Computed values

r2SCAN+rVV10 gives fluorinated anatase TiO2(101), with 5.2 terminal F and 5.2 bridging F per nm², after adsorbing 1.7 HF per nm² (1.16 nm² cell) (remark: a rebuilt layer, which a real surface needn't reach; from a provisional projection) a mean ICOHP of the intact back bonds to Ti before the modification (lifted surface O bonded to 2 H of the added atoms) of -3.85 eV and a mean ICOHP of the intact back bonds to Ti after the modification (lifted surface O bonded to 2 H of the added atoms) of -2.66 eV.